We ran r2SCAN on cubic sodium tetraselenoantimonate (space group I-43m, #217) (+1.5% biaxial strain in the (001) plane) and found that its density is 3.943 g cm⁻³, its mean NN distance is 2.718 angstrom, its minimum first-shell coordination distance d_min of Sb is 2.494 angstrom and its largest Sb–ligand distance in the first coordination shell is 2.494 angstrom.